According to r2SCAN meta-GGA, NbMoN$_2$ (space group P$\bar{3}$m1, no. 164) (at p = 5 GPa) has a density of states within about 0.2 eV of the Fermi level of 0.365 states/eV per atom.
At the PBE+D3 level, barium chloride (space group P$\bar{6}$2m, no. 189) shows a lowest optical phonon at the zone centre (negative if imaginary) of 37.65 cm⁻¹.
According to GGA-PBEsol, HgPbTe$_2$ (space group P4/mmm, no. 123) has an elastic constant C13 of 21.77 GPa, an elastic constant C33 of 104.2 GPa, an elastic constant C44 of 9.11 GPa, a Poisson's ratio (Hill average) of 0.332, a longitudinal speed of sound in a polycrystal of 2.821 km/s and a transverse speed of sound in a polycrystal of 1.416 km/s.
At the PET-OMat-S (machine-learned potential) level, Pb6S5Se (space group P-3m1) (-1.2% biaxial strain in the (0001) plane) shows an energy relative to the unstrained cell of 1.592 meV/atom and a mean in-plane stress, positive in tension of -0.776 GPa.
At the rigid-ion Morse (force field) level, cuprous oxide (space group Pn$\bar{3}$m, no. 224) (ε = +3% along [111], all other strain components zero) shows an energy relative to the unstrained cell of 4.842 meV/atom and a uniaxial stress, positive in tension of 3.916 GPa.
According to r2SCAN meta-GGA, NiAu$_2$In$_3$ (space group P3m1, no. 156) has a density of states within about 0.2 eV of the Fermi level of 0.337 states/eV per atom.
At the r2SCAN meta-GGA level, Ti$_2$CrB$_2$ (space group P4/mbm, no. 127) shows a density of states within about 0.2 eV of the Fermi level of 0.525 states/eV per atom.
At the GGA-PBEsol level, NbRuCo (space group Imma, no. 74) (ε$_{biax}$ = +2% in the (100) plane, all other strains zero) shows a density of states within about 0.2 eV of the Fermi level of 1.435 states/eV per atom, an energy relative to the unstrained cell of 20.24 meV/atom and a mean in-plane stress, positive in tension of 11.14 GPa.
According to mBJ, VF2 (space group P42/mnm) (-0.5% biaxial strain in the (001) plane) has a hole mass (harmonic mean over directions) of 4.375 m_e and a largest spin moment on one atom of 2.760 μB.
According to rev-vdW-DF2, Cd3SeTe2 (space group P3m1) has a calculated band gap of 0.16 eV.
At the GGA-PBEsol level, BaCaZrTiO$_6$ (space group F$\bar{4}$3m, no. 216) (same cell size and shape as BaSrZrTiO$_6$) shows a mean distance to the nearest neighbour of 2.157 Å and a mean distance from the Ca site to its 12 nearest neighbours of 2.864 Å.
According to PET-OMat-S (machine-learned potential), NdGa$_3$ (space group Pm$\bar{3}$m, no. 221) (-1.6% equibiaxial strain in (001)) has a volume of 21.1 Å³ per atom.